When the B2 TiZn(110) surface (film thickness 8.8 Å) is calculated with GGA-PBE, the vacuum work function is 4.07 eV.

We ran LDA on PtRhNiAl3 (space group P4mm) (remark: doubtful: the average over energy may be far from the value at the Fermi level itself, and can even change the other way) and found that its density of states N(E) averaged over approximately EF ± 0.4 eV is 0.412 states/eV per atom.

We ran PBE+D3(BJ) on WTeS (space group C2/m) and found that its mean layer spacing is 6.687 Å.

We ran GGA-PBEsol on P substituting for O (2-fold site) in VO2 (space group Pnma) (1 in 16) and found that its lattice parameter a is 5.713 Å, its b lattice parameter is 3.765 Å, its c is 8.325 Å, its average distance from the dopant site to its 2 nearest neighbors is 2.218 Å and its relative change in volume per atom is -3.991 %.

We ran GGA-PBEsol on the 3C-SiC(110) surface (H-capped slab of thickness 7.7 Å) and found that its surface energy referenced to the bulk and molecular H2 is -0.059 J m⁻².

We ran PBE+D3(BJ) on HfZrSe2Te2 (space group P2/m) and found that its mean layer spacing is 6.394 Å.

We ran SevenNet-l3i5 (machine-learned potential) on ilmenite-type ZnTiO3 (space group R-3) and found that its volume per atom is 10.7 Å³/atom.

We ran GGA-PBEsol on As substituting for Si in Ta2Si (space group I4/mcm) (12.5% As) and found that its density of states N(E) averaged over approximately EF ± 0.4 eV is 0.600 states/eV per atom.

When ordered Hg0.5Zn0.5Se (space group P3m1) is calculated with GGA-PBEsol, the volume per atom is 25.6 Å³/atom.

We ran HSE06@PBE on the ordered Ga0.4Al0.6P(010) surface (space group Cm) (film thickness 3.9 Å) and found that its E_vac − E_CBM is 3.45 eV.

We ran r2SCAN+D3(BJ) on a neutral N vacancy in ZrNI (space group R-3m) (24-atom cell) and found that its mean radial shift ⟨Δr⟩ of the defect's first neighbours (negative if inward) is 0.054 Å and its maximum atomic displacement in the host lattice is 0.079 Å.

We ran mBJ on Al substituting for Ge (site 2 of 3) in SnGe3Si2N8 (space group Pm) (1 in 6) and found that its computed max. energy gap near EF is 2.893 eV and its computed highest occupied to lowest unoccupied eigenvalue gap is 0.000 eV.